First-principles data

TiPt5(100) slab [Cmmm, no. 65], 3.9-Å-thick slab | DFT (PBEsol) | work function 5.44 eV
Hf3RhCo2Al3(10-10) slab [P-62m, no. 189], 11.9-Å-thick slab | MGGAC | work function 4.19 eV
CrSi2-type niobium digermanide(0001) slab, 13.5-Å-thick slab | WC+SOC | work function 4.30 eV
CaRu2Ga3 [Cmcm], (110) surface, 12.1 Å film | r²SCAN+SOC | work function 3.84 eV
LaPdIn2(001) slab [Cmcm, no. 63], 14.9-Å-thick slab | r²SCAN+D3(BJ)+SOC | work function 3.94 eV
Pd2AsTe(11-20) slab [P-6m2, no. 187], 7.9-Å-thick slab | optB86b-vdW | work function 4.94 eV
TaWS3Se, neutral S vacancy (site 1 of 3) in a sheet, supercell of 36 atoms | r2SCAN meta-GGA (remark: doubtful) | work function 5.68 eV
SrAuZnSi2(100) slab [I-4m2, no. 119], 8.5-Å-thick slab | r2SCAN meta-GGA | work function 3.61 eV